Computed values

Q: What does r²SCAN+rVV10 give for the BiTeCl/PtO2 vdW heterojunction?
A: The interfacial dipole step ΔV is -0.067 eV.

Q: What does r²SCAN+rVV10 give for Pm-3m NiAl(110) on P3121 GeO2(10-11)?
A: The interface dipole barrier is 0.20 eV.

Task: estimate the r²SCAN+rVV10 result for Imma Zn2SnO4(101) [spinel (111)] on R-3 CaSnO3(01-12).
Answer: interface dipole barrier 1.03 eV

Task: estimate the r²SCAN+rVV10 result for a W2B(101)/Si2N2O(100) stack.
Answer: interface dipole barrier -0.91 eV

Q: What does r²SCAN+rVV10 give for a NbP(001)/FeSe2(010) stack?
A: The interface dipole barrier is -0.30 eV.

Q: What does r²SCAN+rVV10 give for the PbI2/phosphorene vdW heterojunction?
A: The interfacial dipole step ΔV is -0.077 eV.

Task: estimate the r²SCAN+rVV10 result for the PbBi2Te4/HfS3 vdW heterojunction.
Answer: interfacial dipole step ΔV 0.031 eV

Q: What does r²SCAN+rVV10 give for the GeI2/PdS2 vdW heterojunction?
A: The interfacial dipole step ΔV is -0.089 eV.

Q: What does r²SCAN+rVV10 give for a NaNO3(0001)/ZnSiO3(100) stack?
A: The interface dipole barrier is 0.74 eV.

Q: What does r²SCAN+rVV10 give for a tetragonal BaTiO3(100)/SrTiO3(100) stack?
A: The interface dipole barrier is 2.97 eV.

Q: What does r²SCAN+rVV10 give for an In6S7(001)/MgB4(100) stack?
A: The interface dipole barrier is 1.49 eV.

Q: What does r²SCAN+rVV10 give for I41md NbP(001) on F-43m LiZnN(110)?
A: The interface dipole barrier is 1.90 eV.

Task: estimate the r²SCAN+rVV10 result for a tetragonal BaTiO3(100)/t-ZrO2(001) stack.
Answer: interface dipole barrier -0.49 eV

Q: What does r²SCAN+rVV10 give for R-3m Ge4As2Te7(0001) on P63/mmc MoTe2(0001)?
A: The interface dipole barrier is 0.01 eV.

Q: What does r²SCAN+rVV10 give for Pnma NiSi(001) on Ia-3d Y3Al5O12(110)?
A: The interface dipole barrier is 1.40 eV.

Task: estimate the r²SCAN+rVV10 result for a ThGe(100)/Ag2O(100) stack.
Answer: interface dipole barrier -1.49 eV